Calculated properties

HSE06 hybrid DFT run on Cs₂CaMgAs₂ (P-4m2, No. 115) finished: energy of formation = -0.8 eV per atom
DFT (PBEsol) run on SrBe2P2 (P-3m1) finished: volume = 17 Å³ per atom
r2SCAN+SOC run on ZrNbSb (I4/mmm, No. 139) finished: density of states within about 0.2 eV of the Fermi level = 0.535 states/eV per atom
PET-OMat-S (machine-learned potential) run on Ca₂IrZnC (P4/mmm, No. 123) finished: shear modulus (Hill average) = 40.79 GPa, Young's modulus (Hill average) = 103.1 GPa, elastic constant C11 = 126.3 GPa, elastic constant C12 = 6.79 GPa, elastic constant C13 = 28.29 GPa, elastic constant C33 = 366.3 GPa
HISS run on Sb₂Al₃P₅ (I-4m2, No. 119), pressurized to 3 GPa finished: calculated band gap = 0.0 eV
DFT (PBEsol) run on stannite Cu₂CdSnTe₄, +1.5% axial strain in the [100] direction finished: energy relative to the unstrained cell = 0.651 meV/atom, uniaxial stress, positive in tension = 0.499 GPa
r2SCAN meta-GGA run on In4As3P (Cm) finished: lowest optical phonon at the zone centre (negative if imaginary) = 43.54 cm⁻¹
DFT-LDA run on KRbLaBiSe₄ (P2/m, No. 10) finished: calculated smallest direct gap = 1.697 eV